compound & space group & case & functional & remark & result \\
\hline
NbVB4 & Pmma & 2 + 2 superlattice & MS2 & - & V/N 8.5 Å^3/atom \\
LiAlSi & F-43m & - & PET-MAD-S 1.6 (machine-learned potential) & - & formation energy -0.24 eV atom⁻¹ \\
GaAlSb2 & P3m1 & -1% uniaxial strain along [0001] & DFT-PBEsol & - & total energy per atom referenced to zero strain 1.089 meV/atom; stress along the uniaxial loading direction (positive for tension) -1.041 GPa \\
ScGaAlN3 & I4mm & +1.5% biaxial strain in the (110) plane & DFT-HSE06 & - & calculated energy band gap 1.99 eV \\
MgZr4Ag & P4/mmm & - & EAM (force field) & - & V/N 21.9 Å^3/atom \\
In7PAs6 & R3m & - & DFT-PBEsol & - & lowest optical-branch frequency at the BZ center (negative for an imaginary mode) 24.63 cm⁻¹; lattice thermal conductivity at room temperature, averaged over x, y and z 18.68 W/m·K; 300 K lattice thermal conductivity (LTC) transverse to the c axis 18.92 W/m·K; orientation-averaged phonon thermal conductivity at room temperature for isotopically pure material 18.71 W/m·K \\
CaYPtGa & Amm2 & - & PET-OMAD-S (machine-learned potential) & - & lowest optical-branch frequency at the BZ center (negative for an imaginary mode) 96.59 cm⁻¹ \\
ordered La2GaSi1.5Ge1.5 & C2 & - & DFT-r2SCAN & - & average nearest-neighbor distance around Si (CN = 3) 2.432 Å; average nearest-neighbor distance around Ge (CN = 3) 2.471 Å \\
aluminium tetraoxycarbide (Al4CO4) & Cmc2_1 & [001] axis strained by +2.25%, remaining dimensions unchanged & DFT-r2SCAN & without LO-TO splitting & highest Γ-point phonon frequency 900 cm⁻¹ \\
Sr4Cd & Pm-3m & - & vdW-DF2 & - & calculated energy band gap 0.00 eV \\
Cs2BaMg2S4 & C2/m & - & DFT-PBEsol & - & shear modulus (VRH average) 13.34 GPa; E_VRH 33.31 GPa; polycrystalline Poisson's ratio ν (Hill average) 0.249; longitudinal sound velocity vl (polycrystalline) 3.375 km s⁻¹; polycrystalline shear wave velocity 1.952 km s⁻¹ \\
distrontium germanide (Sr2Ge) & Fm-3m & uniaxial strain ε = -0.5% along [111] & DFT-HSE06 & - & calculated minimum direct band gap 0.755 eV \\